Calculated properties

Crystal & Theory & γ$_{int}$ [J/m2] \\
\hline
Pb contact on Si(110) & r²SCAN & 0.835 \\
HfSi on AlP(001) & r²SCAN & 1.20 \\
Pb contact on CdSe(10$\bar{1}$0) & r²SCAN & 0.167 \\
Er on Ga2AsSb(001) & r²SCAN & -3.44 \\
NbSi$_{2}$ contact on ZnS(110) & r²SCAN & 1.08 \\
Y contact on SiGe(110) & r²SCAN & -2.41 \\
HfC on BeTe(001) & r²SCAN & 0.882 \\
WSi$_{2}$ contact on Ga$_{2}$AsSb(110) & r²SCAN & 1.76 \\
Ti contact on BAs(001) & r²SCAN & -1.09 \\
Sc contact on Si(001) & r²SCAN & -2.00 \\
EuSi2 on Si(001) & r²SCAN & 1.22 \\
Ti3SiC2 on InP(001) & r²SCAN & -0.627 \\
Hf$_{3}$Si$_{2}$ contact on InAlAs$_{2}$(110) & r²SCAN & 0.849 \\
TiSi$_{2}$ contact on InAlP$_{2}$(110) & r²SCAN & 1.06 \\
CaSi contact on ZnSe(110) & r²SCAN & -1.74 \\
LaSi on Si(001) & r²SCAN & 0.630 \\